DFT results

Q: What does r²SCAN+rVV10 give for a (112) slab of Fe(SO4)2 (C2/m) (O-terminated, with O beneath)?
A: The tensile surface stress averaged over directions is 0.3 N/m.

Task: estimate the r²SCAN result for a (101) slab of CeRu2P2 (cerium ruthenium phosphide) (I4/mmm) (P-terminated, with Ru beneath).
Answer: tensile surface stress averaged over directions 0.8 N/m

Q: What does r²SCAN give for a (100) slab of GaMo4Se8 (gallium molybdenum selenide) (F-43m) (terminated by 4 Se, with 2 Mo beneath)?
A: The tensile surface stress averaged over directions is 1.0 N/m.

Q: What does r²SCAN give for a (10-10) slab of C14 NbMn2 (Mn-terminated, with 2 Nb beneath)?
A: The tensile surface stress averaged over directions is -0.1 N/m.

Task: estimate the r²SCAN result for a (310) slab of YNi2B2 (yttrium nickel boride) (C2/c) (NiB2-terminated, with Y beneath).
Answer: tensile surface stress averaged over directions 2.3 N/m

Q: What does r²SCAN give for a (01-12) slab of SrPt2Al intermetallic (R-3m) (Pt2Al-terminated, with Sr beneath)?
A: The tensile surface stress averaged over directions is 2.1 N/m.

Q: What does r²SCAN give for the (110) surface of Au4Ga3 (I4/mmm) (ending in Au4Ga3 over Au4Ga3)?
A: The tensile surface stress averaged over directions is 2.2 N/m.

Task: estimate the r²SCAN+rVV10 result for a (001) slab of C8HN4O2Rb (P2_1/c) (N-terminated, with C beneath).
Answer: tensile surface stress averaged over directions 0.1 N/m

Q: What does r²SCAN give for the (010) surface of K2LiAlP2 (Ibam) (ending in K over P) (remark: The ionisation energy lies outside the usual range, so it may be wrong)?
A: The tensile surface stress averaged over directions is 0.5 N/m.

Task: estimate the r²SCAN+rVV10 result for a (101) slab of In3SbS6 (P2_1/m) (terminated by half a layer of Sb, with 3 S beneath).
Answer: tensile surface stress averaged over directions 0.2 N/m

Q: What does r²SCAN give for a (110) slab of beta-molybdenum digermanide (I4/mmm) (MoGe2-terminated, with MoGe2 beneath)?
A: The tensile surface stress averaged over directions is 1.1 N/m.

Task: estimate the r²SCAN result for a (001) slab of La2AgSn2 intermetallic (C2/m) (La-terminated, with Sn beneath).
Answer: tensile surface stress averaged over directions 1.5 N/m

Task: estimate the r²SCAN result for the (011) surface of Ir3Si4 (Pnma) (ending in Si over Si).
Answer: tensile surface stress averaged over directions 0.5 N/m

Task: estimate the r²SCAN result for the (101) surface of LaScSi (I4/mmm) (ending in half a plane of Sc over La).
Answer: tensile surface stress averaged over directions 1.4 N/m

Task: estimate the r²SCAN+rVV10 result for a (010) slab of protactinium(V) chloride (C2/c) (Cl-terminated, with 2 Cl beneath).
Answer: tensile surface stress averaged over directions -0.1 N/m

Task: estimate the r²SCAN result for a (101) slab of ScPdGa intermetallic (Pnma) (Ga-terminated, with Pd beneath).
Answer: tensile surface stress averaged over directions 1.1 N/m